Simulation summary

compound, case, method, remark, result
melt-quenched amorphous InGaZnO4 (quench rate 3 K/ps), "O atom (bonded to 2 In; to 3 In without the defect; 2.92 Å from the defect) at an O vacancy (charge 0; the missing O was bonded to 1 In, 1 Ga and 1 Zn; nearest metals Ga at 1.5 Å, Zn at 1.8 Å, In at 1.8 Å, In at 3.4 Å and Zn at 3.4 Å)", r²SCAN, such values missed their lab check; a learned potential made the glass, quadrupole coupling C_Q of ¹⁷O 3.76 MHz; field-gradient asymmetry η 0.34
amorphous indium gallium zinc oxide with an atomic ratio of In:Ga:Zn = 1:4:1, "O atom (bonded to 1 In and 3 Ga; 3.99 Å from the defect) at an O vacancy (charge 0; the missing O was bonded to 3 Ga; nearest metals Ga at 1.4 Å, Ga at 1.6 Å, Ga at 2.1 Å, Ga at 2.8 Å and Ga at 3.4 Å)", r²SCAN, such values missed their lab check; a learned potential made the glass, quadrupole coupling C_Q of ¹⁷O 2.51 MHz; field-gradient asymmetry η 0.62
amorphous In-Ga-Zn oxide (In:Ga:Zn = 4:1:1), "O atom (bonded to 2 In, 1 Ga and 1 Zn; 3.74 Å from the defect) at interstitial H (charge -1; as H on metal; nearest metals In at 1.8 Å, In at 2.5 Å, In at 2.9 Å, Zn at 3.3 Å and Zn at 3.5 Å)", HSE06 on r²SCAN geometries, such values missed their lab check; a learned potential made the glass; usually not the lowest form at this charge; includes a lasting rearrangement of the glass, quadrupole coupling C_Q of ¹⁷O -2.10 MHz
amorphous indium-zinc oxide (5:1 In:Zn), "O atom (bonded to 3 In at 2.07 to 2.09 Å), quenched, defect-free, sample ID 2", LAK on r²SCAN geometries, such values missed their lab check; a learned potential made the glass, quadrupole coupling C_Q of ¹⁷O 4.13 MHz
amorphous indium gallium zinc oxide with an atomic ratio of In:Ga:Zn = 5:1:3, "O atom (bonded to 4 In at 2.11 to 2.38 Å), quenched, defect-free, sample ID 2", HSE06 on r²SCAN geometries, such values missed their lab check; a learned potential made the glass, quadrupole coupling C_Q of ¹⁷O 3.28 MHz
amorphous indium gallium zinc oxide with an atomic ratio of In:Ga:Zn = 2:2:1, "O atom (bonded to 2 In, 1 Ga and 1 Zn at 1.88 to 2.25 Å), quenched, defect-free, sample ID 2", HSE06 on r²SCAN geometries, such values missed their lab check; a learned potential made the glass, quadrupole coupling C_Q of ¹⁷O 1.59 MHz
amorphous form of In2O3, "O atom (bonded to 3 In at 2.05 to 2.19 Å), quenched, defect-free, sample ID 3", r²SCAN with semicore states, such values missed their lab check; a learned potential made the glass, quadrupole coupling C_Q of ¹⁷O 4.82 MHz
amorphous Ga-Zn oxide (Ga:Zn = 1:5), "O atom (bonded to 1 Ga and 3 Zn; 3.51 Å from the defect) at an O vacancy (charge 0; the missing O was bonded to 1 Ga and 2 Zn; nearest metals Ga at 1.6 Å, Zn at 1.7 Å, Zn at 2.4 Å, Zn at 2.8 Å and Zn at 2.8 Å)", LAK on r²SCAN geometries, such values missed their lab check; a learned potential made the glass, quadrupole coupling C_Q of ¹⁷O -3.54 MHz
amorphous In-Ga-Zn oxide (In:Ga:Zn = 1:3:6), "O atom (bonded to 1 Ga and 2 Zn; 2.93 Å from the defect) at an O vacancy holding two H (charge +2; as one H on metal and a hydroxyl; the missing O was bonded to 1 In, 1 Ga and 2 Zn; nearest metals Ga at 1.9 Å, Zn at 2.0 Å, Zn at 2.2 Å, In at 3.1 Å and Ga at 3.5 Å)", r²SCAN, such values missed their lab check; a learned potential made the glass, quadrupole coupling C_Q of ¹⁷O 4.79 MHz; field-gradient asymmetry η 0.68
amorphous gallium-zinc oxide (1:1 Ga:Zn), "O atom (bonded to 4 Zn at 1.94 to 2.04 Å), quenched, defect-free, sample ID 1", r²SCAN with semicore states, "such values missed their lab check; a learned potential made the glass; the sign means little, as η is near 1", quadrupole coupling C_Q of ¹⁷O 1.49 MHz
amorphous indium gallium zinc oxide with an atomic ratio of In:Ga:Zn = 1:1:2, "O atom (bonded to 1 In, 1 Ga and 2 Zn; 3.11 Å from the defect) at interstitial H (charge -1; as H on metal; nearest metals Ga at 1.6 Å, Ga at 2.4 Å, In at 2.4 Å, Zn at 2.5 Å and Zn at 3.2 Å)", LAK on r²SCAN geometries, such values missed their lab check; a learned potential made the glass; usually not the lowest form at this charge, quadrupole coupling C_Q of ¹⁷O 3.41 MHz
amorphous In-Ga-Zn oxide (In:Ga:Zn = 3:2:1), "O atom (bonded to 2 In, 1 Ga and 1 Zn; 3.26 Å from the defect) at an O vacancy holding one H (charge +1; as H on metal; the missing O was bonded to 3 In and 1 Ga; nearest metals Ga at 2.1 Å, In at 2.2 Å, In at 2.3 Å, In at 2.6 Å and Zn at 3.6 Å)", HSE06 on r²SCAN geometries, such values missed their lab check; a learned potential made the glass, quadrupole coupling C_Q of ¹⁷O -3.92 MHz
amorphous In-Ga oxide (In:Ga = 3:1), "O atom (bonded to 4 In; 2.99 Å from the defect) at an O vacancy holding two H (charge +2; as one H on metal and a hydroxyl; the missing O was bonded to 2 In and 2 Ga; nearest metals Ga at 2.0 Å, In at 2.2 Å, Ga at 2.2 Å, In at 2.7 Å and Ga at 3.4 Å)", HSE06 on r²SCAN geometries, "such values missed their lab check; a learned potential made the glass; the sign means little, as η is near 1", quadrupole coupling C_Q of ¹⁷O 1.49 MHz
amorphous indium-zinc oxide (1:3 In:Zn), "O atom (bonded to 2 In and 2 Zn; 3.15 Å from the defect) at interstitial H (charge -1; as a hydroxyl; nearest metals Zn at 2.2 Å, In at 2.4 Å, Zn at 2.5 Å, In at 2.6 Å and Zn at 2.6 Å)", LAK on r²SCAN geometries, "such values missed their lab check; a learned potential made the glass; it may ionize in a larger cell; metals trap two of the electrons, and in HSE06 such forms are almost never as stable as charge +1; includes a lasting rearrangement of the glass", quadrupole coupling C_Q of ¹⁷O 3.31 MHz
amorphous indium gallium zinc oxide with an atomic ratio of In:Ga:Zn = 3:1:1, "O atom (bonded to 1 In and 2 Ga; 1.79 Å from the defect) at interstitial H (charge +1; as a hydroxyl; nearest metals In at 2.6 Å, In at 2.7 Å, In at 2.8 Å, Ga at 2.8 Å and In at 3.0 Å)", r²SCAN, such values missed their lab check; a learned potential made the glass, quadrupole coupling C_Q of ¹⁷O 3.26 MHz; field-gradient asymmetry η 0.74
amorphous form of Ga2O3, "O atom (bonded to 3 Ga at 1.85 to 2.00 Å), quenched, defect-free, sample ID 2", r²SCAN, such values missed their lab check; a learned potential made the glass, quadrupole coupling C_Q of ¹⁷O 4.77 MHz; field-gradient asymmetry η 0.26